Simulation summary

[GGA-PBEsol] Li₅NaS₆ (Amm2) (remark: doubtful: the cell and its end members may not have kept one structure): excess enthalpy over a mechanical mixture of P-62m NaS and P-62m LiS = 18.74 meV atom⁻¹